1. wulfenite (PbMoO4) [I41/a]: PBEsol formation energy -1.8 eV per atom [observed: formation enthalpy = -249.9 kcal/mol, or -1.806 eV/atom (298 K)]
2. TiZr2HfSi8 [Amm2]: PET-OMAD-S (machine-learned potential) formation energy -0.7 eV per atom
3. SnRh5 [Cmmm]: r²SCAN+SOC (remark: doubtful: it includes the strain energy of another functional's geometry) formation energy -0.2 eV per atom
4. FeTi3Zr3Se2 [P31m]: HSE06 (remark: doubtful: it includes the strain energy of another functional's geometry) formation energy -0.6 eV per atom
5. ZnLiCl3 [C2/m]: r²SCAN+D3(BJ) formation energy -1.7 eV per atom
6. In3GaAl2As5P [Cm]: r2SCAN formation energy -0.5 eV per atom
7. WMo3P6As2 [Cm]: GAM formation energy -0.1 eV per atom
8. In2Ga4P3Sb3 [P3m1]: MACE-MPA-0+D3(BJ) (machine-learned potential) formation energy -0.1 eV per atom
9. ZrTi3O8 [I-42m]: r2SCAN (remark: doubtful) formation energy -3.3 eV per atom
10. VTi7C4 [R3m]: r2SCAN formation energy -0.8 eV per atom
11. Mg2NF [Fd-3m]: optB88-vdW (remark: doubtful: it includes the strain energy of another functional's geometry) formation energy -2.1 eV per atom
12. Al2GaN3 [P31m]: PBEsol formation energy -1.2 eV per atom
13. SnGe3PbC5 [R3m]: r²SCAN+rVV10 formation energy 0.9 eV per atom
14. BiScSb2Se6 [Cm]: r²SCAN+D3(BJ) formation energy -0.7 eV per atom
15. ZrCaSi2O7 [C2]: r2SCAN formation energy -3.4 eV per atom
16. SrMg5In2 [Immm]: TM (remark: doubtful: it includes the strain energy of another functional's geometry) formation energy -0.1 eV per atom
17. NbZrHf2N3 [R3m]: HSE06 (remark: doubtful: it includes the strain energy of another functional's geometry) formation energy -1.3 eV per atom
18. Zn4MgSe4Te [Cm]: PET-OMAD-S (machine-learned potential) formation energy -0.7 eV per atom
19. Ba3LaSr4Zn2 [Amm2]: r2SCAN formation energy -0.1 eV per atom
20. Mo2VB2 [P4/mbm]: PET-OMAD-S (machine-learned potential) formation energy -0.6 eV per atom
21. CsLiCdO2 [P-1]: PBEsol (remark: doubtful: it relaxed to a cell whose proportions differ from the given one's by over 8%) formation energy -1.4 eV per atom
22. Yb2PdPt5 [I4/mmm]: LDA formation energy -0.9 eV per atom
23. In7AlP2Sb6 [Pm]: HSE06 (remark: doubtful: it includes the strain energy of another functional's geometry) formation energy -0.2 eV per atom
24. CuCo2Sn2 [Pmma]: BLYP (remark: doubtful: it includes the strain energy of another functional's geometry) formation energy 0.2 eV per atom